Simulation summary

[RPBE] BaPdPtIn2 in P4/nmm, (112) face (remark: on (112), C next to Ba and Pd, O to Ba, In and Pd): DFT-RPBE energy of side-by-side CO2 dissociation products = 0.28 eV
[RPBE] MgV10Cu7 in Amm2, (001) face (remark: on the MgCu side of (001), C next to Cu, O to Cu and Mg): DFT-RPBE energy of side-by-side CO2 dissociation products = -0.36 eV
[RPBE] GaZr4Se4S4 in F-43m, (100) surface (remark: on (100), nearest to Zr): DFT-RPBE energy of side-by-side CO2 dissociation products = 0.37 eV
[RPBE] NiZn2 in Cmm2, (001) face (remark: on the Ni side of (001), C next to Ni, O to Zn): DFT-RPBE energy of side-by-side CO2 dissociation products = 0.00 eV
[RPBE] V3Ni10Zn in C2/m, (001) face (remark: on (001), C next to Ni, O to Ni and Zn): DFT-RPBE energy of side-by-side CO2 dissociation products = 0.34 eV
[RPBE] chalcopyrite MgSnSb2, (110) face (remark: on (110), C nearest to Sb, O to Mg and Sb): DFT-RPBE energy of side-by-side CO2 dissociation products = 0.46 eV
[RPBE] NaNi34Zn23GaGe5 in Cmmm, (001) surface (remark: on the NaNi6Ge side of (001), next to Na and Ni): DFT-RPBE energy of side-by-side CO2 dissociation products = -1.43 eV
[RPBE] NiPd7In2Al2 in Pm, (210) face (remark: on the Pd3Al2 side of (210), C next to Ni and Pd, O to Al and In): DFT-RPBE energy of side-by-side CO2 dissociation products = -0.39 eV
[RPBE] Pd4InAl in Pmn21, (120) surface (remark: on (120), C next to Pd, O to Al and In): DFT-RPBE energy of side-by-side CO2 dissociation products = 0.03 eV
[RPBE] Ac2Pd6Si in P4mm, (001) surface (remark: on the AcPd side of (001), C next to Pd, O to Ac and Pd): DFT-RPBE energy of side-by-side CO2 dissociation products = -1.19 eV
[RPBE] Zn2Ti3Nb2N4 in R-3m, (0001) face (remark: on (0001), C next to Zn, O to Nb and Zn): DFT-RPBE energy of side-by-side CO2 dissociation products = 0.62 eV